{"formula": "Ti3Mo2Ni", "sg": "P4/mmm", "case": "Zr substituting for Ti (14-fold site), 16.7% Zr", "xc": "HISS", "density of states within about 0.4 eV of the Fermi level [states/eV per atom]": 0.796}
{"formula": "Hf2AsP", "sg": "R-3m", "xc": "HSE", "density of states within about 0.4 eV of the Fermi level [states/eV per atom]": 0.334}
{"formula": "Sn₄Si₄C₅Ge₃", "sg": "P1", "xc": "LDA", "remark": "doubtful", "density of states within about 0.4 eV of the Fermi level [states/eV per atom]": 0.111}
{"formula": "Nb2Pd", "sg": "Fmmm", "case": "Mo substituting for Nb, 1 in 18", "xc": "GGA-PBEsol", "density of states within about 0.4 eV of the Fermi level [states/eV per atom]": 0.709}
{"formula": "ScMgS₂", "sg": "R3̄m", "case": "Sᵢ⁰ defect, 28-atom simulation cell", "xc": "optB86b-vdW", "density of states within about 0.4 eV of the Fermi level [states/eV per atom]": 0.355}
{"formula": "SnGaAg₂Sr", "sg": "I4mm", "case": "Ga_Ag⁰ defect, 25-atom simulation cell", "xc": "GGA-PBEsol", "density of states within about 0.4 eV of the Fermi level [states/eV per atom]": 0.387}
{"formula": "Nb₂TiN₃", "sg": "P6̄m2", "case": "Va_Ti⁰ defect, 48-atom simulation cell", "xc": "r²SCAN", "density of states within about 0.4 eV of the Fermi level [states/eV per atom]": 0.315}
{"formula": "Ti₃Nb₂C₅", "sg": "C2/m", "xc": "GGA-PBEsol", "density of states within about 0.4 eV of the Fermi level [states/eV per atom]": 0.288}
{"formula": "Co₂₁Mn₂B₆", "sg": "Fm3̄m", "case": "C_B defect, on 1 of 6 sublattice sites", "xc": "r2SCAN+rVV10", "density of states within about 0.4 eV of the Fermi level [states/eV per atom]": 0.904, "spin polarisation near the Fermi level [%]": -53.65, "net spin moment of the cell [μB]": 36.72, "largest spin moment on one atom [μB]": 3.590}
{"formula": "fluorite-type CoSi₂", "case": "Cr_Co defect, on 1 of 8 sublattice sites", "xc": "LDA", "density of states within about 0.4 eV of the Fermi level [states/eV per atom]": 0.380}
{"formula": "Zn₃NiRh₂", "sg": "P3̄m1", "case": "Al_Zn defect (next to 1 Ni, 7 Rh and 6 Zn), on 1 of 18 sublattice sites", "xc": "GGA-PBEsol", "density of states within about 0.4 eV of the Fermi level [states/eV per atom]": 0.461}
{"formula": "MoCuO₄-III", "sg": "P1̄", "case": "Ru_Cu defect, on 1 of 4 sublattice sites", "xc": "GGA-PBEsol", "remark": "not the ground state; doubtful", "density of states within about 0.4 eV of the Fermi level [states/eV per atom]": 0.438, "net spin moment of the cell [μB]": 2.997, "largest spin moment on one atom [μB]": 0.906}